Within r2SCAN on r2SCAN+rVV10 geometries, reacted hexafluorobutadiene (split into C5H3F5 (with CH3 from the slab, with no bond to the surface) and F (on Si)) on a-SiO2 with CH3 bonded to surface Si at 4.1 groups/nm² (0.69 nm⁻² coverage) (remark: one small patch, and a learned potential made the glass; other products may be lower) is found to have an adsorption-induced vacuum level shift ΔE_vac (relative to the surface without adsorbate) of 0.13 eV. Within r2SCAN on r2SCAN+rVV10 geometries, intact adsorbed AlMe3 on clean α-Al2O3(0001) surface (0.73 nm⁻² coverage) (remark: at best metastable, as a reacted form is lower) is found to have an adsorption-induced vacuum level shift ΔE_vac (relative to the surface without adsorbate) of -0.42 eV. Reacted HfCp(NMe2)3 (split into C9H17HfN2 (on O) and C2H7N (with H from the slab, with no bond to the surface)) on amorphous HfO2 with 6.7 OH per nm² (coverage 0.84 per nm²) was studied in r2SCAN on r2SCAN+rVV10 geometries (remark: one small patch, and a learned potential made the glass; other products may be lower), where its adsorption-induced vacuum level shift ΔE_vac (relative to the surface without adsorbate) equals 0.51 eV.